DFT results

[r²SCAN] Sc₆Ga₂N [Fm3̄m], Hg-for-Ga substitution, 1/8 substitution: substitution energy = 0.1 eV